[r2SCAN] Sb-doped MgZnO2 (Pmc2₁), 6.25% Sb_Zn, 1.3×10²¹ cm⁻³, ordered alloy, periodic array of neutral dopants, at the undoped r2SCAN lattice, site symmetry m, no spin-orbit coupling (remark: not checked against measurements; another form is close in energy, and other methods may prefer it): mean energy of the Sb p level in the conduction band relative to the VBM = 4.62 eV, bottom of the Sb p level in the conduction band (above the valence band edge) = 4.05 eV, upper edge of the Sb p states within the conduction band, referred to the VBM = 5.37 eV, occupation of the Sb p level in the conduction band = 0.0 %, share on Sb of the Sb p level in the conduction band = 37 %